Simulation summary

| compound | case | method | remark | ¹⁷O quadrupolar coupling constant C_Q [MHz] |
|---|---|---|---|---|
| amorphous InGaZnO4 | O atom (bonded to 1 In, 1 Ga and 2 Zn; 3.55 Å from the defect) at interstitial H (charge -1; as H on metal; nearest metals Ga at 1.6 Å, Ga at 2.6 Å, In at 2.7 Å, Zn at 2.9 Å and Ga at 3.0 Å) | LAK on r²SCAN geometries | such values missed their lab check; a learned potential made the glass; usually not the lowest form at this charge | 3.50 |